DFT results

compound	symmetry	case	method	result
trigonal In3Al2GaSb6	P31m	-	PBEsol	longitudinal speed of sound in a polycrystal 3.865 km/s; transverse speed of sound in a polycrystal 2.129 km/s; elastic Debye temperature 223.1 K
tetragonal KFeAs(100) surface	P4/nmm	5.8 Å thick	PBEsol	mean distance to the nearest neighbour 2.621 Å; distance between the film's outermost nuclei 5.322 Å; shortest distance between two atoms 2.300 Å